Simulation summary

We ran r²SCAN+rVV10 on scandium and vanadium co-doped Hf0.5Zr0.5O2, monoclinic P21/c polymorph, 9.38% and 9.38% of cation sites respectively (0 GPa, Hf13Zr13Sc3V3O64 quasirandom supercell, single configuration) (remark: not checked against measurements) and found that its Hill-averaged bulk modulus is 187 GPa and its Hill-averaged shear modulus is 83 GPa.
When polar orthorhombic HfO2 (space group Pca2_1) with 3.12% of the cations replaced by Sc and 3.12% by P (0 GPa, Hf30ScPO64 quasirandom supercell, single configuration) is calculated with PBEsol (remark: not checked against measurements), the Hill-averaged bulk modulus is 202 GPa and the Hill-averaged shear modulus is 101 GPa.
When Mg-doped, O-deficient Pca2_1 Hf0.5Zr0.5O2 with Mg on 3.12% of cation sites and O vacancies on 1.56% (charge-compensating) plus 1.56% (uncompensated) of the O sites (0 GPa, Zr16Hf15MgO62 quasirandom supercell, single configuration) is calculated with PBEsol (remark: not checked against measurements), the Hill-averaged bulk modulus is 201 GPa and the Hill-averaged shear modulus is 98 GPa.
We ran r²SCAN+rVV10 on Hf0.75Zr0.25O2 (Pca2₁) doped with Si at 3.12% of the cation sublattice (0 GPa, Hf23Zr8SiO64 quasirandom supercell, single configuration) (remark: not checked against measurements) and found that its Hill-averaged bulk modulus is 198 GPa and its Hill-averaged shear modulus is 103 GPa.
We ran r2SCAN on polar Pca2₁ HfO2 with cation-site La and anion-site H fractions of 6.25% and 3.12% respectively (0 GPa, Hf30La2O62H2 quasirandom supercell, single configuration) (remark: not checked against measurements) and found that its Hill-averaged bulk modulus is 205 GPa and its Hill-averaged shear modulus is 108 GPa.
When lanthanum and tungsten co-doped tetragonal-phase HfO2 (P42/nmc), at 6.25% and 3.12% of cation sites, respectively (0 GPa, Hf29La2WO64 quasirandom supercell, single configuration) is calculated with r²SCAN+rVV10 (remark: not checked against measurements; the tetragonal cell is distorted, and is tetragonal only on average), the Hill-averaged bulk modulus is 194 GPa and the Hill-averaged shear modulus is 55 GPa.
We ran PBEsol on polar orthorhombic HfO2 (space group Pca2_1) with 6.25% of the cations replaced by Sc and 6.25% by P (0 GPa, Hf28Sc2P2O64 quasirandom supercell, single configuration) (remark: not checked against measurements; uncertain, as one strain is very soft) and found that its Hill-averaged bulk modulus is 179 GPa and its Hill-averaged shear modulus is 79 GPa.
We ran LDA on polar orthorhombic (Pca21) Hf0.5Zr0.5O2 with Ho on 18.8% of the cation sites and compensating vacancies on 4.69% of the O sites (stress-free, one quasi-random Hf13Zr13Ho6O61 cell) (remark: not checked against measurements; the polar phase is strongly distorted; a more distorted form of the stress-free polar phase is lower) and found that its Hill-averaged bulk modulus is 200 GPa and its Hill-averaged shear modulus is 80 GPa.
When polar orthorhombic HfO2 (space group Pca2_1) with 6.25% of the cations replaced by Sc and 6.25% by V (0 GPa, Hf28Sc2V2O64 quasirandom supercell, single configuration) is calculated with LDA (remark: not checked against measurements; uncertain, as one strain is very soft), the Hill-averaged bulk modulus is 210 GPa and the Hill-averaged shear modulus is 111 GPa.